Computed values

Compound  System  Theory  Remark  Core-level Ga 2p3/2 binding energy (from the vacuum level of the adsorbate-free surface, calibrated to one measured line) [eV]
clean (110) surface of GaAs  surface Ga atom (bonded to 3 As, and to N of the adsorbate; 0.2 Å below the adsorbate-free surface's top heavy atom) beside intact adsorbed SiMe3(NHSiMe3), coverage = 0.74/nm2  PBEsol ΔSCF on r²SCAN+rVV10 geometries  its lab check passed, but had no case like this; its calibration, in a metal, may not carry over  1121.82